Simulation summary

GaInPSb (#25) by PET-MAD-S 1.6 (machine-learned potential) => enthalpy of formation -0.26 eV per atom